Compound  Space group  System  Functional  Remark  Electron affinity χ [eV]
double perovskite tricalcium tungstate(10-1) surface  -  top layer O, then O, O and Ca, from the bulk band edges  DFT-HSE06  -  2.57
orthorhombic Bi2GeS4(011) surface  Pnma  top layer S, then BiS, from the bulk band edges  DFT-HSE06  -  4.14
tetragonal bismuth oxytelluride (Bi2O2Te)  I4/mmm  (001) surface, top layer a half layer of Te, then Bi, from the bulk band edges  DFT-r2SCAN  -  4.74
rhombohedral SrHfB2O6(0001) surface  R-3  top layer a half layer of Sr, then BO3, from the bulk band edges  DFT-r2SCAN  -  -0.89
monoclinic MoSbOF9(10-2) surface  P21/c  top layer F, then F, from the bulk band edges  r2SCAN+rVV10  -  6.12
Sr2Cu2ZrS5  C2/m  (10-1) surface, ending in Cu over S, from the bulk band edges  DFT-HSE06  -  4.33
tetragonal Sr4As2O(001) surface  I4/mmm  top layer Sr, then As, from the bulk band edges  r2SCAN+rVV10  -  2.06
hexagonal holmium(III) hydroxide (Ho(OH)3)  P63/m  (10-11) surface, top layer a half layer of H, then O, a half layer of H and O, from the bulk band edges  DFT-r2SCAN  4f levels left out  0.91
thiospinel zinc thiochromite(100) surface  -  top layer a half layer of Zn, then 2 S, from the bulk band edges  DFT-r2SCAN  -  5.27
monoclinic CaGeSiO5(100) surface  C2/c  top layer O, then O and CaGeSiO, from the bulk band edges  DFT-HSE06  -  2.39
orthorhombic K2SnCl4·H2O(001) surface  Pnma  top layer 2 Cl, then 2 K, from the bulk band edges  DFT-HSE06  -  1.79
monoclinic lanthanum orthophosphate (LaPO4)  P21/c  (001) surface, top layer a half layer of O, then La, from the bulk band edges  DFT-r2SCAN  -  2.29